Calculated properties

Crystal	Space group	Case	Theory	Remark	Result
RhSi	Pnma	Zn impurity, Δμ_i ≤ 0 and vacancy E_f ≥ 0 as the only bounds on the rich limits, no limits from other compounds	r2SCAN meta-GGA	this method missed its lab check	equilibrium activation energy of diffusion by Si vacancies, from its most stable site (Rh-rich) 1.99 eV; equilibrium activation energy of diffusion by Si vacancies, from its most stable site (Si-rich) 4.72 eV
IrSi	Pnma	Ag impurity, Δμ_i ≤ 0 and vacancy E_f ≥ 0 as the only bounds on the rich limits, no limits from other compounds	RPBE on r²SCAN geometries	the same calculation in r2SCAN missed its lab check	equilibrium activation energy of diffusion by Si vacancies, from its most stable site (Ir-rich) 3.07 eV; equilibrium activation energy of diffusion by Si vacancies, from its most stable site (Si-rich) 7.05 eV
NiSi	Pnma	Ir impurity, Δμ_i ≤ 0 and vacancy E_f ≥ 0 as the only bounds on the rich limits, no limits from other compounds	r2SCAN meta-GGA	this method missed its lab check; this route is in doubt	equilibrium activation energy of diffusion by Si vacancies, from its most stable site (Ni-rich) 3.02 eV; equilibrium activation energy of diffusion by Si vacancies, from its most stable site (Si-rich) 5.86 eV
RuSi	Pm-3m	dissolved Os, rich limits set by the pure elements or spontaneous vacancies, ignoring other compounds	RPBE on r²SCAN geometries	the same calculation in r2SCAN missed its lab check; may not be converged with the cell's size; this route is in doubt	equilibrium activation energy of diffusion by Si vacancies, from its most stable site (Ru-rich) 4.70 eV; equilibrium activation energy of diffusion by Si vacancies, from its most stable site (Si-rich) 6.11 eV
NbSi2	P6_222	Sn impurity, Δμ_i ≤ 0 and vacancy E_f ≥ 0 as the only bounds on the rich limits, no limits from other compounds	RPBE on r²SCAN geometries	the same calculation in r2SCAN missed its lab check	equilibrium activation energy of diffusion by Si vacancies, from its most stable site (Nb-rich) 2.04 eV; equilibrium activation energy of diffusion by Si vacancies, from its most stable site (Si-rich) 2.83 eV